C13H8Br2ClNO in P-1; r²SCAN+rVV10; field gradient Vzz (O): 13.3 ×10²¹ V/m²; field gradient's asymmetry (O): 0.32; quadrupole coupling size (O): 8.24 MHz; highest NQR line (O): 2.42 MHz; field gradient Vzz (N): -7.67 ×10²¹ V/m²; field gradient's asymmetry (N): 0.01
CePSe in C2/m; r2SCAN; field gradient Vzz (P): -11.6 ×10²¹ V/m²; field gradient's asymmetry (P): 0.65
BaAcON in Pca21; r²SCAN+rVV10; field gradient Vzz (Ba): 2.26 ×10²¹ V/m²; field gradient's asymmetry (Ba): 0.89; quadrupole coupling size (Ba): 12.9 MHz; highest NQR line (Ba): 7.26 MHz; field gradient Vzz (Ac): 4.52 ×10²¹ V/m²; field gradient's asymmetry (Ac): 0.65
SrAg2HfF8 in Pmmm; r2SCAN; field gradient Vzz (Ag): 4.33 ×10²¹ V/m²; field gradient's asymmetry (Ag): 0.44; field gradient Vzz (Sr): 6.97 ×10²¹ V/m²; field gradient's asymmetry (Sr): 0.84; quadrupole coupling size (Sr): 51.4 MHz; highest NQR line (Sr): 8.05 MHz